Computed values

Hf3ScN (Cmcm, no. 63) was studied in r2SCAN, where its volume equals 18.5 Å³ per atom.
Within LDA, Mg2ScGe (P4/mmm, no. 123) is found to have a formation energy of -0.38 eV per atom.
BTe (R-3m) was studied in r2SCAN+D3(BJ), where its volume equals 20.7 Å³ per atom.
Within PBEsol, WIr2Si2 (P-3m1, no. 164) is found to have a formation energy of -0.24 eV per atom.
Al3P2As (P3m1, no. 156) (at p = 2 GPa) was studied in GFN1-xTB (tight binding), where its volume equals 20.9 Å³ per atom.
Within AM05, Au2Al2Se3Te (C2) (remark: doubtful: it includes the strain energy of another functional's geometry) is found to have a formation energy of -0.37 eV per atom.
Within PBEsol, CdIn2SiN4 (I-42m, no. 121) (remark: without LO-TO splitting) is found to have a highest zone-center phonon of 771 cm⁻¹.
Within HSE06, ordered Sc0.5Al0.5N (P-4m2, no. 115) (under biaxial strain of +1% in the (001) plane) is found to have a calculated smallest direct gap of 4.153 eV.